## Ti in Im-3m
GFN1-xTB (tight binding) results
energy relative to hcp: 132.7 meV/atom